Computed values

crystal  symmetry  system  theory  remark  result
(100)-oriented SiO$_{2}$ surface  Pna2$_{1}$  t$_{film}$ = 10.2 Å  DFT (PBEsol)  -  average nearest-neighbor distance ⟨d$_{NN}$⟩ 1.580 Å; geometric slab thickness excluding atomic radii 8.988 Å; shortest interatomic distance d$_{min}$ 1.527 Å
(100)-oriented anatase HfO$_{2}$ surface  I4$_{1}$/amd  t$_{film}$ = 4.0 Å  r2SCAN meta-GGA  -  average nearest-neighbor distance ⟨d$_{NN}$⟩ 1.964 Å; geometric slab thickness excluding atomic radii 2.276 Å; shortest interatomic distance d$_{min}$ 1.915 Å
NbAs$_{2}$ (niobium arsenide)  C2/m  (100) surface plane, t$_{film}$ = 4.1 Å  DFT (PBE)  -  average nearest-neighbor distance ⟨d$_{NN}$⟩ 2.566 Å; geometric slab thickness excluding atomic radii 3.314 Å; shortest interatomic distance d$_{min}$ 2.536 Å
(001)-oriented Cd$_{2}$P$_{3}$I surface  C2/c  t$_{film}$ = 14.7 Å  DFT (PBEsol)  -  average nearest-neighbor distance ⟨d$_{NN}$⟩ 2.460 Å; geometric slab thickness excluding atomic radii 13.73 Å; shortest interatomic distance d$_{min}$ 2.169 Å
Ni-Fe compound NiFe  P4mm  (110) surface plane, t$_{film}$ = 3.5 Å  DFT (PBE)  -  average nearest-neighbor distance ⟨d$_{NN}$⟩ 2.418 Å; geometric slab thickness excluding atomic radii 1.772 Å; shortest interatomic distance d$_{min}$ 2.400 Å
W3MoS6Se2  Cm  sheet, 1 layer  PBE+D3(BJ)  -  average nearest-neighbor distance ⟨d$_{NN}$⟩ 2.427 Å; thickness between the outermost atoms 3.311 Å; a 3.188 Å; b 11.04 Å
TiSi (titanium silicide)  -  slab cut parallel to the (100) plane, ~7 Å thick, outermost Ti replaced by Zr  DFT (PBEsol)  -  average nearest-neighbor distance ⟨d$_{NN}$⟩ 2.656 Å; thickness between the outermost atoms 5.771 Å; d$_{NN}$ between a substituted site and the rest of the film 2.724 Å
(110)-oriented gamma-CuCl surface  -  t$_{film}$ = 9.6 Å  DFT (PBE)  -  average nearest-neighbor distance ⟨d$_{NN}$⟩ 2.292 Å; geometric slab thickness excluding atomic radii 8.105 Å; shortest interatomic distance d$_{min}$ 2.256 Å
(001)-oriented ordered Ta$_{0.5}$Nb$_{0.5}$W surface  C2/c  t$_{film}$ = 4.6 Å  DFT (PBE)  -  average nearest-neighbor distance ⟨d$_{NN}$⟩ 2.608 Å; geometric slab thickness excluding atomic radii 2.263 Å; shortest interatomic distance d$_{min}$ 2.552 Å
HfZrO4  Cmmm  (010) surface, 10.4 Å film  DFT (PBE)  -  average nearest-neighbor distance ⟨d$_{NN}$⟩ 2.036 Å; geometric slab thickness excluding atomic radii 9.498 Å; shortest interatomic distance d$_{min}$ 1.978 Å
In  Im-3m  (110) surface, 13.2 Å film  DFT (PBEsol)  -  average nearest-neighbor distance ⟨d$_{NN}$⟩ 3.181 Å; geometric slab thickness excluding atomic radii 10.34 Å; shortest interatomic distance d$_{min}$ 3.163 Å
InScTe$_{3}$ (indium scandium telluride)  Cm  free-standing 2D crystal, 2L  PBE+D3(BJ)  -  average nearest-neighbor distance ⟨d$_{NN}$⟩ 2.874 Å; thickness between the outermost atoms 16.96 Å; mean layer spacing 9.978 Å
Ni$_{4}$InSb (nickel indium antimonide)  P$\bar{6}$m2  (11$\bar{2}$0) surface plane, t$_{film}$ = 6.4 Å  DFT (PBE)  -  average nearest-neighbor distance ⟨d$_{NN}$⟩ 2.558 Å; geometric slab thickness excluding atomic radii 4.929 Å; shortest interatomic distance d$_{min}$ 2.512 Å
(010)-oriented In$_{4}$GaAs$_{2}$Sb$_{3}$ surface  Cm  t$_{film}$ = 6.7 Å  r2SCAN meta-GGA  -  average nearest-neighbor distance ⟨d$_{NN}$⟩ 2.650 Å; geometric slab thickness excluding atomic radii 5.207 Å; shortest interatomic distance d$_{min}$ 2.435 Å
MgCd$_{2}$ZnS$_{4}$ (magnesium cadmium zinc sulfide)  P3m1  (11$\bar{2}$0) surface plane, t$_{film}$ = 6.0 Å  DFT (PBEsol)  -  average nearest-neighbor distance ⟨d$_{NN}$⟩ 2.376 Å; geometric slab thickness excluding atomic radii 4.439 Å; shortest interatomic distance d$_{min}$ 2.242 Å
PdIn  -  (110) film, about 14 Å thick, with Mg for the outermost In  DFT (PBEsol)  -  average nearest-neighbor distance ⟨d$_{NN}$⟩ 2.754 Å; thickness between the outermost atoms 11.54 Å; d$_{NN}$ between a substituted site and the rest of the film 2.818 Å
Re3Te2Se2Br  P-1  sheet, 2 layers  PBE+D3(BJ)  -  average nearest-neighbor distance ⟨d$_{NN}$⟩ 2.571 Å; thickness between the outermost atoms 17.08 Å; mean layer spacing 8.787 Å
ZrSnS4  P2/m  sheet, 2 layers  PBE+D3(BJ)  -  average nearest-neighbor distance ⟨d$_{NN}$⟩ 2.554 Å; thickness between the outermost atoms 8.747 Å; mean layer spacing 5.794 Å
CaCo2As2  -  (101) film, about 11 Å thick (on the ordered crystal's own axes), with P for the outermost As  DFT (PBEsol)  -  average nearest-neighbor distance ⟨d$_{NN}$⟩ 2.350 Å; thickness between the outermost atoms 9.877 Å; d$_{NN}$ between a substituted site and the rest of the film 2.111 Å
TiCrC$_{2}$ (titanium chromium carbide)  R$\bar{3}$m  (10$\bar{1}$0) surface plane, t$_{film}$ = 4.3 Å  DFT (PBE)  doubtful  average nearest-neighbor distance ⟨d$_{NN}$⟩ 1.933 Å; geometric slab thickness excluding atomic radii 3.789 Å; shortest interatomic distance d$_{min}$ 1.833 Å
(110)-oriented tetragonal CrB surface  -  t$_{film}$ = 4.1 Å  r2SCAN meta-GGA  -  average nearest-neighbor distance ⟨d$_{NN}$⟩ 1.892 Å; geometric slab thickness excluding atomic radii 2.593 Å; shortest interatomic distance d$_{min}$ 1.693 Å
(001)-oriented α-WSi$_{2}$ surface  -  t$_{film}$ = 11.8 Å  DFT (PBE)  -  average nearest-neighbor distance ⟨d$_{NN}$⟩ 2.574 Å; geometric slab thickness excluding atomic radii 10.35 Å; shortest interatomic distance d$_{min}$ 2.546 Å
NbN (niobium nitride)  -  slab cut parallel to the (10$\bar{1}$0) plane, ~8 Å thick, outermost Nb replaced by Hf  DFT (PBE)  -  average nearest-neighbor distance ⟨d$_{NN}$⟩ 2.171 Å; thickness between the outermost atoms 6.609 Å; d$_{NN}$ between a substituted site and the rest of the film 2.160 Å
(100)-oriented HfNiGeSi surface  Pmn2$_{1}$  t$_{film}$ = 7.8 Å  DFT (PBEsol)  -  average nearest-neighbor distance ⟨d$_{NN}$⟩ 2.435 Å; geometric slab thickness excluding atomic radii 6.234 Å; shortest interatomic distance d$_{min}$ 2.269 Å